DFT results

When the reaction TiCl4 → TiCl3* + Cl* (dissociative adsorption) on bare Cu2O(111) (1.24 nm² cell) is calculated with r2SCAN+rVV10 (remark: other bonds change too; charges from the smooth valence density), the Bader charge on the reacting Cu atom in the transition state is 0.51 e, the Bader charge on the reacting O atom in the transition state is -1.12 e, the Bader charge on the reacting Ti atom in the transition state is 1.98 e and the Bader charge on the reacting Cl atom in the transition state is -0.58 e.